compound & space group & method & bulk modulus [GPa] \\
\hline
ordered Na₀.₅Li₀.₅In₀.₅Ga₀.₅S₂ & P1, No. 1 & MACE-MPA-0 (machine-learned potential) & 30 \\
Ir2Pb & Pnma & DFT (PBEsol) & 185 \\